DFT results

Nb2Au (Fmmm) by r2SCAN meta-GGA → electric field gradient asymmetry η at the niobium nucleus 0.28, Au-site V<sub>zz</sub> -18.7 ×10²¹ V/m², electric field gradient asymmetry η at the gold nucleus 0.67
LaPtZn<sub>2</sub>Si (Imm2) by r2SCAN meta-GGA → electric field gradient asymmetry η at the lanthanum nucleus 0.07, Pt-site V<sub>zz</sub> 12.6 ×10²¹ V/m², electric field gradient asymmetry η at the platinum nucleus 0.47
MgFeIr<sub>6</sub> (P4/mmm) by r2SCAN meta-GGA → electric field gradient asymmetry η at the iron nucleus 0.03
Hf<sub>4</sub>NiIr (I422) by r2SCAN meta-GGA → electric field gradient asymmetry η at the iridium nucleus 0.00, magnitude of C<sub>Q</sub>(Ir) 232 MHz, max. NQR freq. (Ir) 116 MHz
Au<sub>2</sub>HfTe<sub>3</sub> (C2/m) by r²SCAN+rVV10 → electric field gradient asymmetry η at the hafnium nucleus 0.53
ScVAu<sub>4</sub> (P4/mmm) by r2SCAN meta-GGA → electric field gradient asymmetry η at the vanadium nucleus 0.32
NbRh2Pt6 (C2/m) by r2SCAN meta-GGA → electric field gradient asymmetry η at the rhodium nucleus 0.38
Y<sub>2</sub>IrSi<sub>2</sub> (P4/mbm) by r2SCAN meta-GGA → electric field gradient asymmetry η at the yttrium nucleus 0.76, Ir-site V<sub>zz</sub> 5.55 ×10²¹ V/m², electric field gradient asymmetry η at the iridium nucleus 0.00, magnitude of C<sub>Q</sub>(Ir) 110 MHz, max. NQR freq. (Ir) 54.8 MHz
MnCu<sub>4</sub>Au (Pmmm) by r2SCAN meta-GGA → electric field gradient asymmetry η at the manganese nucleus 0.14, Au-site V<sub>zz</sub> 9.93 ×10²¹ V/m², electric field gradient asymmetry η at the gold nucleus 0.97
Ta<sub>2</sub>NbPt<sub>8</sub> (C2/m) by r2SCAN meta-GGA → electric field gradient asymmetry η at the tantalum nucleus 0.26
MgPd4PtSb (P4/mmm) by r2SCAN meta-GGA → electric field gradient asymmetry η at the palladium nucleus 0.35
CoAu2Zn8 (Immm) by r2SCAN meta-GGA → electric field gradient asymmetry η at the cobalt nucleus 0.61, Au-site V<sub>zz</sub> 11.4 ×10²¹ V/m², electric field gradient asymmetry η at the gold nucleus 0.47
alpha-CeIr<sub>2</sub>Si<sub>2</sub>, Mössbauer hyperfine parameters of 193Ir by r2SCAN meta-GGA → electric field gradient asymmetry η at the iridium nucleus 0.02
HfPtZn<sub>2</sub> (Cmcm) by r2SCAN meta-GGA → electric field gradient asymmetry η at the hafnium nucleus 0.64, Pt-site V<sub>zz</sub> -10.7 ×10²¹ V/m², electric field gradient asymmetry η at the platinum nucleus 0.61
TlAuZrTe<sub>3</sub> (P2<sub>1</sub>/m) by r²SCAN+rVV10 → electric field gradient asymmetry η at the thallium nucleus 0.27, Au-site V<sub>zz</sub> 3.98 ×10²¹ V/m², electric field gradient asymmetry η at the gold nucleus 0.59, magnitude of C<sub>Q</sub>(Au) 52.6 MHz, max. NQR freq. (Au) 27.8 MHz
LiAg2AuBr6 (P1) by r²SCAN+rVV10 → electric field gradient asymmetry η at the lithium nucleus 0.13, Au-site V<sub>zz</sub> -5.26 ×10²¹ V/m², electric field gradient asymmetry η at the gold nucleus 0.58
MnIr<sub>3</sub> (Pmm2) by r2SCAN meta-GGA → electric field gradient asymmetry η at the manganese nucleus 0.13
Mo<sub>3</sub>Rh<sub>2</sub>Ir<sub>3</sub> (Immm) by r2SCAN meta-GGA → electric field gradient asymmetry η at the rhodium nucleus 0.02
Bi<sub>11</sub>Sb (Cm), Mössbauer hyperfine parameters of 121Sb by r²SCAN+rVV10 → electric field gradient asymmetry η at the antimony nucleus 0.04
CoIr<sub>3</sub> (Pmmm) by r2SCAN meta-GGA → electric field gradient asymmetry η at the cobalt nucleus 0.28
MoRhPt<sub>2</sub> (Pmm2) by r2SCAN meta-GGA → electric field gradient asymmetry η at the molybdenum nucleus 0.64, electric field gradient asymmetry η at the rhodium nucleus 0.42
Rb<sub>2</sub>TlIrCl<sub>6</sub> (Pmmn) by r²SCAN+rVV10 → electric field gradient asymmetry η at the thallium nucleus 0.26
Nd<sub>2</sub>Sb (I4/mmm) by r²SCAN+rVV10 → electric field gradient asymmetry η at the antimony nucleus 0.00
C<sub>11</sub>H<sub>7</sub>AuIN (P-1) by r²SCAN+rVV10 → electric field gradient asymmetry η at the nitrogen nucleus 0.84, Au-site V<sub>zz</sub> -62.8 ×10²¹ V/m², electric field gradient asymmetry η at the gold nucleus 0.05